r2SCAN+rVV10//rev-vdW-DF2 run on SiF₃N(CH₃)₂* → SiF₂N(CH₃)₂* + F* step on the Si-terminated RhSi(011) slab (MnP prototype, axes b < a < c) (remark: the same calculation in rev-vdW-DF2 missed its lab check; the saddle is mainly another motion than the bond's breaking) finished: energy barrier for the surface reaction from the adsorbed initial state = 0.25 eV, saddle-point energy with respect to the gaseous reactant = -0.84 eV
RPBE//rev-vdW-DF2 run on CH₃CHCHC* → CH₂CHCHC* + H* on W(110) (remark: not checked against measurements) finished: ΔEr (each adsorbed species calculated separately) = -0.56 eV